HSE06 hybrid DFT predicts that electron carriers in O₅TaV (P2₁/c, no. 14) has a Seebeck coefficient α for a doping density of 1e+21/cm³ at 300 K of -18 uV/K.

HSE06 + SOC predicts that holes in AgCuIn2Se4 (I-42m) has a Seebeck coefficient α for a doping density of 1e+18/cm³ at 300 K of 478 uV/K, a Seebeck coefficient α for a doping density of 1e+19/cm³ at 300 K of 290 uV/K, a Seebeck coefficient α for a doping density of 1e+20/cm³ at 300 K of 134 uV/K and a Seebeck coefficient α for a doping density of 1e+21/cm³ at 300 K of 54 uV/K.

HSE06 + SOC gives holes in KNiIO6 (P312) (remark: The holes are so heavy that they may hop rather than move in bands, which the calculation assumes) a Seebeck coefficient α for a doping density of 1e+18/cm³ at 300 K of 828 uV/K, a Seebeck coefficient α for a doping density of 1e+19/cm³ at 300 K of 630 uV/K, a Seebeck coefficient α for a doping density of 1e+20/cm³ at 300 K of 433 uV/K and a Seebeck coefficient α for a doping density of 1e+21/cm³ at 300 K of 243 uV/K.

HSE06 + SOC predicts that electron carriers in O₃SrTi (P2₁/m, no. 11) (remark: The electrons are so heavy that they may hop rather than move in bands, which the calculation assumes) has a Seebeck coefficient α for a doping density of 1e+18/cm³ at 300 K of -711 uV/K, a Seebeck coefficient α for a doping density of 1e+19/cm³ at 300 K of -513 uV/K, a Seebeck coefficient α for a doping density of 1e+20/cm³ at 300 K of -318 uV/K and a Seebeck coefficient α for a doping density of 1e+21/cm³ at 300 K of -150 uV/K.